Calculations on LuCd$_{2}$ [P6/mmm, #191] with PET-OMAD-S (machine-learned potential) yield a ΔH$_{f}$ of -0.29 eV/atom.
Calculations on CsCaSb [P4/nmm, #129] with GGA-PBEsol yield a ΔH$_{f}$ of -0.84 eV/atom.